Al_Ga-F complex near the a-Al2O3/a-InGaZnO4 interface, 6.3 Å into the amorphous InGaZnO4 from interface 1 / HSE06 (remark: one site in one model; includes a wider rearrangement of the stack; not checked against measurements) / E_b (positive if bound) vs. interstitial F 6.3 Å into amorphous InGaZnO4, E_F at the conduction band minimum of amorphous InGaZnO4 -0.36 eV